Compound, Space group, System, Method, Remark, Result, experimental value
(1 0 0)-oriented ordered Hf₀.₅Zr₀.₅Ga surface, "I4̄m2, tetragonal", 9.6 Å film, HSE, -, workfunction 3.94 eV, -
(1 1 0)-oriented BeTlCl₃ surface, "C2/m, monoclinic", 6.8 Å film, GGA-PBEsol, -, computed band gap Eg 4.43 eV, -
CsFeS₂O₈, "P3̄, trigonal", -, GGA-PBEsol, not the ground state, c13 15.80 GPa; c33 32.43 GPa; c44 16.86 GPa; largest local spin magnetic moment μ_spin 3.952 μB; νH 0.195, -
Sc₂Co₂Si, "C2/c, monoclinic", -, MACE-MPA-0 (machine-learned potential), without LO-TO splitting, highest-frequency Γ mode without LO–TO splitting 339 cm^-1, -
(0 0 1)-oriented trirutile Cr₂TeO₆ surface, -, 13.7 Å film, HSE03, doubtful: the cell's symmetry or starting geometry may have kept it from a lower structure, computed band gap Eg 2.39 eV, -
(0 0 1)-oriented Cr₂Al₃ surface, "P4₁32, cubic", 11.3 Å film, GGA-PBEsol, doubtful, workfunction 4.34 eV, -
Hf₄Pd₄Te₁₅Cl, "P3m1, trigonal", -, r2SCAN+rVV10, -, DOS within ~0.4 eV of EF 0.354 states/eV per atom, -
GaAlSe₃, "Cmc2₁, orthorhombic", "2D sheet, 2 layers", HSE06+D3, -, cleavage energy 0.23 J/m², -
Zr₂VPt, "P4/mmm, tetragonal", "neutral Vac_V, 32-atom cell", r²SCAN, -, mean outward displacement of first-shell atoms from the defect site -0.078 Å; largest displacement of a host atom 0.078 Å, -
Ba₂ZnO₃, "C2/c, monoclinic", "H_O (site 1 of 4), 1 in 12", HSE, -, computed largest energy gap near the Fermi level 3.798 eV; computed HOMO-LUMO energy gap ΔEHL 0.000 eV, -
Nb₆VPd, "I4/mmm, tetragonal", "Cu_Pd, 1 in 4", N12, doubtful: it includes the strain energy of another functional's geometry, ΔE_sub 1.03 eV, -
SrCl₄, "P1̄, triclinic", -, r²SCAN, -, hole effective mass mh* harmonically averaged over directions 1.837 m_0, -
(1 1 0)-oriented RbTlO surface, "C2/m, monoclinic", 10.6 Å film, WC, -, valence band maximum below the vacuum level 2.55 eV, -
BaCuSn, "P6̄m2, hexagonal", "neutral Cu_Sn, 24-atom cell", GGA-PBEsol, -, DOS within ~0.4 eV of EF 0.647 states/eV per atom, -
ordered WS₀.₂₅Te₁.₇₅, "Cm, monoclinic", "Bi_Te (site 2 of 7), 1 in 14", rVV10, -, ΔE_sub 1.37 eV, -
orthorhombic CaTiO₃, -, -, HLE16, -, computed largest energy gap near the Fermi level 2.312 eV; computed HOMO-LUMO energy gap ΔEHL 2.312 eV, "band gap 3.5 eV (perovskite, approximate)"
Hf₃S, "I4̄, tetragonal", -, optPBE-vdW, -, computed band gap Eg 0.00 eV, -
Ir3PtCu4, C2/m, "Mn substituting for Cu (next to 6 Cu and 6 Ir), 1 in 16", vdW-DF2, doubtful, total spin magnetic moment of the cell 3.051 μB, -
Mo2SSe2Te, R3m, "neutral Mo-on-Te antisite, 24-atom cell, from the pure elements", r2SCAN+rVV10, -, E_form 3.82 eV, -
RuPd₂NiGe₂, "P4₂/nmc, tetragonal", -, PET-OMat-S (machine-learned potential), -, minimum optical phonon frequency ω_min at the Γ point (imaginary modes negative) 32.54 cm^-1, -
HfPtCuIn, "F4̄3m, cubic", -, PET-OMat-S (machine-learned potential), -, GH 35.31 GPa; Young's modulus (Voigt–Reuss–Hill average) 98.04 GPa; c11 161.4 GPa; c12 138.8 GPa; c44 72.06 GPa; νH 0.388, -
K₂CdSnS₄, "I4̄2m, tetragonal", -, optB88-vdW, -, effective mass of electrons 0.30 m_0, -
Hf₂PdCu, "P4/mmm, tetragonal", -, HISS, -, computed band gap Eg 0.00 eV, -
Sc20TaGe11, Amm2, -, AM05, -, DOS within ~0.4 eV of EF 0.753 states/eV per atom, -
Ba₆PN₂, "P1̄, triclinic", "neutral V_Ba (next to 2 N and 1 P), 36-atom cell", HSE12s, -, DOS within ~0.4 eV of EF 0.376 states/eV per atom, -
YNbSi, "P4/nmm, tetragonal", -, r2SCAN+SOC, -, DOS within ~0.4 eV of EF 0.755 states/eV per atom, -
MgZn3Si4N8, C2, -, M06-2X, -, computed band gap Eg 7.49 eV, -
YAu₃Ga₂, "P1̄, triclinic", "neutral Y_Au (next to 3 Au, 5 Ga and 2 Y), 24-atom cell, from the pure elements", SOGGA, doubtful: it includes the strain energy of another functional's geometry, E_form 0.06 eV, -
Mg2La3Ga9, C2/m, "neutral Mg-on-Ga antisite (3-fold site), 28-atom cell, from the pure elements", HSE, doubtful: it includes the strain energy of another functional's geometry, E_form 0.63 eV, -
Mg3YZn3, P63/m, "(0001) surface, 11.4 Å film", r²SCAN, -, surface energy per unit area 1.06 J/m², -
K2PdF3Br, Amm2, -, r²SCAN, doubtful, hole effective mass mh* harmonically averaged over directions 1.612 m_0, -
CoNi2Al4, C2/m, -, GGA-PBEsol, -, enthalpy of formation -0.51 eV per atom, -